Compound  Symmetry  System  Functional  Remark  Result
a-Ga-Zn-O (cation ratio Ga:Zn = 5:1)  -  O atom (bonded to 3 Ga; 3.09 Å from the defect) at interstitial H (charge +1; as a hydroxyl; nearest metals Ga at 2.4 Å, Ga at 2.5 Å, Ga at 2.9 Å, Ga at 3.1 Å and Zn at 3.3 Å)  LAK on r²SCAN geometries  such values missed their lab check; a learned potential made the glass  NQCC C_Q for ¹⁷O 5.85 MHz
reactant complex of the gas-phase oxidative addition Rh(C2H4)Cp + SiHCl3 → RhH(SiCl3)(C2H4)Cp  -  singlet state  ωB97X-D3(BJ)  -  r_Si–H (bond cleaved in the reaction) 1.46 Å; bond order (Mayer) of the Si–H bond broken on going from reactants to products 0.94; Rh–Si distance (bond formed in the reaction) 3.10 Å; Mayer bond order of the Rh–Si bond formed in the reaction 0.12; Rh–H distance (bond formed in the reaction) 3.13 Å; Mayer bond order of the Rh–H bond formed in the reaction 0.00
Mo3Si  Pm-3n  interstitial Co  DFT-r2SCAN  not checked against measurements  solution energy of Co relative to bulk Co 4.73 eV
CH$_3$F* on Ir(100)  -  -  r²SCAN+rVV10//rev-vdW-DF2  the same calculation in rev-vdW-DF2 missed its lab check on binding energies  ΔG$_{ads}$ (harmonic approximation, 200 °C, 10 Pa) 0.64 eV; ΔG$_{ads}$ (harmonic approximation, 300 °C, 10 Pa) 0.83 eV; ΔG$_{ads}$ (harmonic approximation, 400 °C, 10 Pa) 1.02 eV
diamond cubic elemental silicon  Fd$\bar{3}$m  In-S pair (In$_{\mathrm{Si}}$–S$_{\mathrm{Si}}$), charge 0, spin 1/2, about C3v symmetry, nucleus: Si with 4 Si at 2.35 to 2.37 Å, 3.76 Å from the atom with the most spin, mean of 6 alike  PBEsol on HSE06 geometries  probably depends on the cell's size; the isotropic part lacks core polarization  ²⁹Si isotropic hyperfine coupling constant -15.8 MHz; anisotropic HF interaction constant b for ²⁹Si (defined by A∥ = a + 2b) -0.79 MHz
In and Gd co-doped wurtzite AlN (8.33% and 8.33% of cation sites, respectively)  -  zero pressure, one Al$_{40}$In$_4$Gd$_4$N$_{48}$ SQS  HSE06 on r²SCAN+rVV10 geometries  this method missed its lab check; 4f levels left out  theoretical band-gap energy (counting any defect levels) 4.17 eV
reaction SiI$_3$OC(CH$_3$)(CHC(CH$_3$)(O))* → SiI$_2$OC(CH$_3$)(CHC(CH$_3$)(O))* + I* at the Ni/Si-terminated NiSi(010) surface, with lattice constants b < a < c  -  -  RPBE//rev-vdW-DF2  the barrier may be too low, as DFT didn't follow the whole path; it probably has a faster way to split; may include a sideways shift of the top layer, which this method favours  E$_{TS}$ relative to the gas-phase reactant 0.00 eV
the aqueous cleavage of the In-N bond of In(NH2)2(NH3)-NHIn(NH2)2(NH3) (a cluster model of InN) by H2O2 (keeping its O-O bond)  -  3 further explicit waters, etchant at 1 mol/L, a path on which the metal first binds the new group  r²SCAN-D4/SMD//B3LYP-D4  this method missed its lab check; the metal has fewer neighbors than in many solids, so may react far more easily than its film; the metal may hold too few waters; ωB97M-V's barriers on metals are below measured ones; forms with a further bridge, which can be much lower, were left out  Gibbs free energy barrier at 25 °C (largest rise from the reactants or any preceding minimum) 45.8 kJ/mol; log10(k$_{Eyring}$/s⁻¹) per bond at 25 °C with 1 mol/L etchant 4.8
beta-gallia  -  Ca-vacancy pair (Ca$_{\mathrm{Ga}}$–Va$_{\mathrm{O}}$), charge 0, spin 1/2, on the O site with 3 Ga at a mean 1.91 Å and the Ga site with 6 O at a mean 2.00 Å, about C1 symmetry, nucleus: O with 3 Ga at 1.85 to 1.97 Å, 3.28 Å from the atom with the most spin  DFT-HSE06  this charge is never the stable one  Fermi contact hyperfine coupling a$_{iso}$ of ¹⁷O -13.9 MHz; anisotropic part b of the ¹⁷O hyperfine interaction (A∥ = a$_{iso}$ + 2b) -2.03 MHz; ¹⁷O nuclear quadrupole coupling e²Qq/h 4.79 MHz; electric field gradient asymmetry parameter 0.49; net unpaired spin inside the atomic Voronoi polyhedron 0.024 electrons; l = 0 projected spin population in the atom's PAW sphere 0.002 electrons
heavily doped InP (F-43m) with 3.12% substitution of In by Pb ([Pb] = 6.1×10²⁰ cm⁻³)  -  periodic impurity array (q = 0), undoped r2SCAN+rVV10 latt. params., w/o SOC  LAK on r²SCAN geometries  not checked against measurements; its carriers are neither clearly free nor bound; the conduction band edge is ill-defined  doping-induced shift of the lowest sublevel of the split E$_c$ (minority spin, ↓) -0.339 eV; spectral weight carried by the lowest level split from the bottom of the conduction band, for minority spin 45 %; doping-induced shift of the second-lowest level of the split conduction band edge (minority spin) 0.168 eV; 2nd-lowest E$_c$ sublevel spectral weight (minority spin) 52 %
HfO2  Pca21  C on O's site next to Ti on Hf's site, charge +1, spin 1/2, on the O site with 3 Hf at a mean 2.10 Å, about C1 symmetry, nucleus: Hf with 7 O at 2.09 to 2.27 Å, 3.11 Å from the atom with the most spin  PBEsol on HSE06 geometries  this charge is never the stable one; the electron may be partly the host's own  net unpaired spin inside the atomic Voronoi polyhedron 0.011 electrons
rutile tin(IV) oxide  -  Os atom occupying a Sn lattice site, net spin moment: 0 μB for charge +2, 1 μB for charge +1, metastable defect configuration for charge +1  r²SCAN + one-dimensional multiphonon theory with HSE06 coupling  other routes probably dominate; such values missed their lab check badly, and real capture can be far faster  hole capture cross section by direct multiphonon emission at 300 K for the defect in charge state +1 1.1e-23 cm²